We ran r²SCAN on Li4CaZnFe4O10 in #8 and found that its ΔH_f is -1.97 eV per atom.

We ran r²SCAN+rVV10 on RbKBr in P3m1 and found that its ΔH_f is -1.26 eV per atom.

We ran r²SCAN on Tl3TaS4 in #218 (no spin) and found that its ΔH_f is -0.72 eV per atom.

We ran optB86b-vdW on ZrSnSe4 in #44 and found that its ΔH_f is -0.85 eV per atom.

We ran r²SCANh on KCaP in #216 and found that its ΔH_f is -0.79 eV per atom.

Experiment gives B2O3 (P3121) a formation enthalpy of -1272.8 kJ/mol (hexagonal, 298 K). We ran r²SCAN+rVV10 on boron oxide-I and found that its ΔH_f is -2.58 eV per atom.

We ran PBE on Pt2SBr2 in #180 and found that its ΔH_f is -0.23 eV per atom.

We ran r²SCAN on Ti5Al3N in #193 and found that its ΔH_f is -0.70 eV per atom.

When Cs3W2Br9 in #160 is calculated with r²SCAN+rVV10, the ΔH_f is -1.18 eV per atom.

We ran r²SCAN+rVV10 on lead chloride iodide in #189 and found that its ΔH_f is -1.08 eV per atom.

When Na2VF4 in #65 is calculated with r²SCAN, the ΔH_f is -2.98 eV per atom.

When KAlS2 in #19 is calculated with HSEsol, the ΔH_f is -1.41 eV per atom.

When RbNaTe3 in #36 is calculated with r²SCAN+rVV10, the ΔH_f is -0.73 eV per atom.

Experiment gives SiC (phase not stated) a formation enthalpy of -65.3 kJ/mol (298 K, marked uncertain). When 10H-silicon carbide in #156 is calculated with r²SCAN, the ΔH_f is -0.30 eV per atom.

When LiFe3O5 in #4 is calculated with PBE, the ΔH_f is -1.44 eV per atom.

We ran r²SCAN on LiV2CrH6 in #12 (no spin) and found that its ΔH_f is -0.10 eV per atom.

When K2NaAlAs2 in #72 is calculated with r²SCAN, the ΔH_f is -0.74 eV per atom.

When TiRe in Pm-3m is calculated with r²SCAN, the ΔH_f is -0.43 eV per atom.

We ran r²SCAN on BaCu2Ge2 in Pnma and found that its ΔH_f is -0.29 eV per atom.

When ZnS (F-43m) is measured, the formation enthalpy is -205.98 kJ/mol, or -1.0674 eV/atom (298 K, more stable of two crystalline forms). We ran PBE on 4H-ZnS in P63mc and found that its ΔH_f is -0.82 eV per atom.

We ran r²SCANh on NaSrAlH6 in F-43m and found that its ΔH_f is -0.39 eV per atom.

When Ti3Sn in #223 is calculated with r²SCAN, the ΔH_f is -0.34 eV per atom.

When Sr2NiIrO6 in #87 is calculated with r²SCAN+U, the ΔH_f is -2.01 eV per atom.

We ran r²SCAN+U on Li4MnSn2O7 in #15 and found that its ΔH_f is -2.09 eV per atom.

We ran r²SCAN on lead ferrocyanide in #147 and found that its ΔH_f is 0.17 eV per atom.

When Ca3LaN3 in #221 is calculated with r²SCAN, the ΔH_f is -0.96 eV per atom.

When Os3As4Te2 in #14 is calculated with r²SCAN+rVV10, the ΔH_f is -0.28 eV per atom.

When SmCoO3 in Pnma is calculated with PBE, the ΔH_f is -2.22 eV per atom.

When MgSiO3 (enstatite, Pbca) is measured, the formation enthalpy is -1548.9 kJ/mol (298 K). We ran PBE on HT-clinoenstatite magnesium metasilicate and found that its ΔH_f is -2.78 eV per atom.

We ran r²SCAN on LiPtAs in #63 and found that its ΔH_f is -0.61 eV per atom.

We ran r²SCAN on Na4SnS4 in P-421c and found that its ΔH_f is -1.15 eV per atom.

We ran PBE on Cu3Sb4O6F6 in #197 and found that its ΔH_f is -1.42 eV per atom.